* amorphous Al2O3 with 7.2 OH per nm², Mo(CO)6 adsorbed on a full inhibitor layer of iodoethane (bound by EtI + H* → C2H5* + HI; 4.5 per nm²), 1.11 nm² cell: r²SCAN+rVV10 (remark: one patch of a glass that a learned potential made; the slab has a lower form) shortest distance from the molecule's O to the surface's Al 3.50 Å, height of the precursor's Mo above the undisturbed layer's top heavy atom 1.1 Å, net Bader charge of the adsorbed molecule -0.03 e